Computed values

formula; case; theory; remark; result
bilayer of BiTeI (Te-Bi-I from the bottom) on BiTeI (I-Bi-Te from the bottom) in AcB CaB stacking; anion positions in capital letters, lowest atomic plane first; optB86b-vdW; not checked against measurements; "absolute VBM position (referenced to the vacuum above) -5.651 eV; conduction band edge with respect to the vacuum level above the slab -4.516 eV"
α-quartz SiO2(0001) with 9.7 geminal silanols per nm², after adding 5.6 HCl per nm²; one impact of a neutral 25 eV Ar atom, incident along the normal, aimed at a point 0.1 Å from the highest Si atom, on a line that passes 1.22 Å from Cl 0.6 Å above the top and 0.10 Å from Si 1.1 Å below the top, slab at 0 K, depths below the host's highest atom, negative above it; r2SCAN molecular dynamics; one trajectory, not a mean; "depth of the incident particle at 35.9 fs -0.89 Å; depth of the incident particle at 47.9 fs -0.52 Å; depth of the incident particle at 94.4 fs -0.68 Å; depth of the incident particle at 170.9 fs -1.71 Å; depth of the incident particle at 212 fs -2.12 Å; depth of the incident particle at 289.3 fs -3.27 Å"